Computed values

Ba6GaBiO2 [P4/mmm] / GGA-PBE / density of states within about 0.4 eV of the Fermi level 0.483 states/eV per atom